First-principles data

Formula, Space group, experimental value, Theory, Result
CuLiSe, #129, -, hybrid DFT (HSE06), calculated least direct gap 1.81 eV
TiCaO₃, #148, "TiCaO3 (orthorhombic phase II, Pnma): density = 4.1 g/cm³ (298 K)", DFT (r2SCAN), density 3.73 g/cm³; energy above competing phases 49 meV/atom; cohesive energy 6.46 eV/atom
TiCrN₂, #123, -, DFT-PBE, magnetic moment 0.0 μB/atom
In₄PdSr, #63, -, DFT (r2SCAN), density 7.32 g/cm³; energy above competing phases 2 meV/atom; cohesive energy 3.14 eV/atom; states at Fermi level 0.35 per eV per atom
GaTa₂C MAX phase, #194, -, DFT (r2SCAN), formation energy -0.6 eV/atom
Rb2AuAlAs2, P42/m, -, DFT (r2SCAN), volume 31 Å³/atom
ZrBaF₆, #194, -, DFT-PBE, magnetic moment 0.0 μB/atom
RhPSe, #31, "RhPSe (pyrite-type derivative): density = 7.26 g/cm³ (298 K, ordered, X-ray density)", DFT (r2SCAN), density 6.94 g/cm³; energy above competing phases 45 meV/atom; cohesive energy 4.50 eV/atom